{"compound": "clean Mo(110) surface", "system": "surface Mo atom (bonded to 10 Mo, and to 4 C of the adsorbate; 0.2 Å above the adsorbate-free surface's top heavy atom) beside intact adsorbed CpH, adsorbate coverage of 0.89 per nm²", "method": "r²SCAN ΔSCF on r²SCAN+rVV10 geometries", "remark": "its lab check passed, but had no case like this", "BE(Mo 3d5/2) relative to the Fermi edge with single-line experimental calibration [eV]": 228.02, "Mo 3d5/2 BE shift from the substrate signal [eV]": 0.12, "Mo 3d5/2 CLS in the initial-state approximation, relative to the substrate peak [eV]": 0.12, "final-state contribution to the Mo 3d5/2 core-level shift relative to the substrate peak [eV]": 0.00}